Calculated properties

According to DFT-PBEsol, a neutral iron vacancy (Vac$_{Fe}$) (8-fold site) in V$_{4}$CrFe$_{3}$ (P4/mmm) (calculated in a cell of 32 atoms) has a density of states within about 0.4 eV of the Fermi energy of 1.145 states/eV per atom, a spin polarisation in the vicinity of the Fermi level of 13.46 % and a maximum local spin moment of 0.668 Bohr magnetons.

According to DFT-r2SCAN, La substituting for Sr (site 2 of 2) in Sr3ScTi2O9 (P-3m1) (1 in 6) has a density of states within about 0.4 eV of the Fermi energy of 0.347 states/eV per atom.

At the DFT-r2SCAN level, a neutral gallium vacancy (V$_{Ga}$) (site 1 of 4) in Sc$_{2}$TiGa$_{9}$ (P4/mmm) (calculated in a cell of 24 atoms) shows a density of states within about 0.4 eV of the Fermi energy of 0.345 states/eV per atom.

At the DFT-HSE06 level, hafnium incorporated on the titanium sublattice (Hf$_{Ti}$) in C15 TiCo$_{2}$ (Fd-3m) (1-in-8 replacement) shows a density of states within about 0.4 eV of the Fermi energy of 0.893 states/eV per atom.